DFT results

| Crystal | Symmetry | Case | observed | Method | Result |
|---|---|---|---|---|---|
| ottemannite (ditin trisulfide) | - | +1% uniaxial strain along [010] | - | r²SCAN | lowest optical phonon at the zone centre (negative if imaginary) 27.54 cm⁻¹ |
| Ti3AlC | Pm-3m | - | - | r²SCAN | lowest optical phonon at the zone centre (negative if imaginary) 222.5 cm⁻¹ |
| Se2 Te1 | No. 5 | -3% uniaxial strain along [010], other dimensions held | - | r²SCAN+D3(BJ) | lowest optical phonon at the zone centre (negative if imaginary) 108.0 cm⁻¹ |
| scheelite-type lead tungsten oxide | - | started as I41/a | electronic permittivity 4.3 (single crystal, in the basal plane, 293 K, infrared reflectivity oscillator fit), refractive index 2.269 (stolzite, at 589 nm), size of the birefringence 0.08 (stolzite, at 589 nm) | r²SCAN | lowest optical phonon at the zone centre (negative if imaginary) 59.14 cm⁻¹; mean electronic relative permittivity 4.566; long-wavelength refractive index (mean over directions) 2.137; birefringence (extraordinary less ordinary index) -0.062 |
| As1 Se1 Zn1 | No. 164 | - | - | PET-MAD-S 1.6 (machine-learned potential) | lowest optical phonon at the zone centre (negative if imaginary) 34.19 cm⁻¹ |
| La2 Sn1 Te1 | No. 166 | - | - | PBEsol | lowest optical phonon at the zone centre (negative if imaginary) 96.79 cm⁻¹ |
| chalcopyrite CuAlS2 | I-42d | +3% biaxial strain in the (110) plane, other dimensions held | - | HISS | lowest optical phonon at the zone centre (negative if imaginary) 75.61 cm⁻¹ |
| O2 Y1 | No. 2 | - | - | PBEsol | lowest optical phonon at the zone centre (negative if imaginary) 66.21 cm⁻¹ |
| As1 Ca2 Rh3 | No. 166 | +1% biaxial strain in the (0001) plane | - | PBEsol | lowest optical phonon at the zone centre (negative if imaginary) 95.97 cm⁻¹ |
| As1 B2 Ga2 N2 Sb1 | No. 8 | - | - | PET-OMat-S (machine-learned potential) | lowest optical phonon at the zone centre (negative if imaginary) 93.21 cm⁻¹ |
| Ni1 Si3 Sr2 | No. 25 | - | - | HSE06 | lowest optical phonon at the zone centre (negative if imaginary) 98.63 cm⁻¹ |
| PtTe2 | P-3m1 | +1% uniaxial strain along [11-20], other dimensions held | - | HSE06 | lowest optical phonon at the zone centre (negative if imaginary) 113.6 cm⁻¹ |